Ge5Si4Sn3 (Cm, #8) | PBE0 (remark: doubtful) | calculated largest gap near EF 0.557 eV | calculated energy separation between the highest filled and lowest empty states 0.557 eV
FeNi2O6Rh (R3, #146), palladium at the rhodium position (Pd_Rh), 1 in 4 | r2SCAN | total magnetization of the cell 29 μB | largest single-site spin moment (m_max) 3.882 μB
YbPd4Pt (Cmmm) | r2SCAN (remark: doubtful: two programs disagree under PBEsol) | formation energy per atom -0.54 eV per atom
Rb2Se5 (C2/m, #12) | WC | formation energy per atom -0.68 eV per atom
Al3As2CuSe2 (P-4m2, #115), germanium at the aluminum position (Ge_Al) (next to 2 As and 2 Se), 1 in 12 | r2SCAN | lattice parameter a 3.989 Å | cell parameter along the c axis 11.27 Å | average of the 4 shortest interatomic distances from the doping site 2.545 Å | ΔV/V (per-atom volumes) 0.888 %
IrNb3 (Pm-3n, #223), lead at the niobium position (Pb_Nb), 1 in 24 | r2SCAN-L | density of states within about 0.4 eV of the Fermi energy 0.734 states/eV per atom
KNa2P (Pmmn, #59) | r2SCAN | average electron effective mass 0.15 m₀
WPt4Cu3 (I4/mmm), (100) surface, 9.7 Å film | r2SCAN+SOC (remark: doubtful: it includes the strain energy of another functional's geometry) | γ_surf 2.28 J m⁻²
KMgAgSe2 (P2/c) | r2SCAN | formation energy per atom -1.07 eV per atom
AlInMgTe4 (Ama2, #40) | MS2 | calculated band gap 1.45 eV
Li (elemental lithium), (0001) slab, about 15 Å thick | PBEsol | lattice parameter a 3.057 Å | mean nearest-neighbour distance 3.002 Å | geometric thickness (center to center of the outermost atoms) 12.26 Å
Ga2Mg3N8Si3 (P-4, #81), neutral magnesium vacancy (V_Mg) (site 2 of 2), 32-atom cell | PBEsol | total magnetization of the cell 2 μB | largest single-site spin moment (m_max) 0.336 μB
rock-salt yttrium monoantimonide (001) (Fm-3m, #225), 9.2 Å film | PBEsol | γ_surf 0.65 J m⁻²
O3Pt2S5Ti2 (Cm, #8) | HSE06 | calculated band gap 0.00 eV
Ca2Pd2Ag (Immm), (100) surface, 4.5 Å film | HSE12s+SOC | E_vac − EF 3.27 eV
Cu2GaTi (110) (Fm-3m, #225), 4.2 Å film | PBEsol | density of states within about 0.2 eV of the Fermi energy 0.895 states/eV per atom